Computed values

SevenNet-0 (machine-learned potential) predicts that the (1 0 0) CuBiSeO surface in P4/nmm (9.7 Å thick layer) has a surface energy of 0.37 J/m2. PET-OMAD-S (machine-learned potential) predicts that the (1 1 0) Pb2SSe surface in P4mm (9.2 Å thick layer) has a surface energy of 0.28 J/m2. DFT-PBE predicts that hafnium diboride in Cmmm has a density of states within about 0.4 eV of the Fermi level of 0.092 states/eV per atom, a Drude plasma energy (mean over directions) of 4.701 eV and a resistivity times mean free path, ρλ (mean over directions) of 21.75 10⁻¹⁶ Ω m². DFT-r2SCAN gives the (0001) α-gallium sesquioxide surface (6.7 Å thick layer) an ionization energy of 7.25 eV. DFT-PBEsol predicts that the (1 1 0) ThSi2-type barium digermanide surface in I41/amd (10.0 Å thick layer) has a density of states within about 0.2 eV of the Fermi level of 0.410 states/eV per atom. rev-vdW-DF2 gives Ti6C5N in C2/m a density of states within about 0.4 eV of the Fermi level of 0.195 states/eV per atom. SevenNet-l3i5+D3(BJ) (machine-learned potential) gives zinc blende aluminum monophosphide a volume of 20.2 Å³/atom. DFT-PBE predicts that the Ti-W compound TiW in Cmmm (remark: doubtful: it includes the strain energy of another functional's geometry) has an energy of formation of 0.01 eV/atom. HSE06@PBE predicts that an isolated sheet of MgBrI in P3m1 (1 layer thick) (remark: doubtful) has an ionization energy of 6.75 eV. PBE+D3(BJ) predicts that an isolated sheet of ReSSe in R3m (2-layer) (remark: doubtful) has a work function of 4.18 eV. PBE+D3(BJ) gives a sheet of BiSbTe3 a computed band gap of 0.73 eV. DFT-r2SCAN gives the (1 1 0) rock salt caesium iodide surface (16.7 Å thick layer) (remark: doubtful: it includes the strain energy of another functional's geometry) a surface energy of 0.16 J/m2.